DFT results

Rb2ZrMo3O12 (C2/c) by HSE => calculated band gap Eg 5.07 eV
Y₂CuAu₃Si₄ (P4̄m2) by r²SCAN => calculated band gap Eg 0.00 eV
Cs₂LiPaSe₄ (P2/m) by HSE => calculated band gap Eg 2.24 eV
KNpH2Cl8 (P-1) by HSE => calculated band gap Eg 2.62 eV
SrPd₂In (R3̄m) by r²SCAN => calculated band gap Eg 0.00 eV
LaNiCuGe₂ (P4/nmm) by r²SCAN => calculated band gap Eg 0.00 eV
Cs₂Ti(BO₃)₂ (R3̄m) by r²SCAN => calculated band gap Eg 2.38 eV
TlCuHfSe₃ (Cmcm) by r²SCAN => calculated band gap Eg 0.71 eV
KMn2VCl8 (C2/m) by HSE => calculated band gap Eg 2.70 eV
PuMgSnH (P4/nmm) by HSE => calculated band gap Eg 0.00 eV
BaAlGeF (P4/nmm) by HSE => calculated band gap Eg 0.00 eV
Ti₄Au₃Zn₂ (C2/m) by r²SCAN => calculated band gap Eg 0.00 eV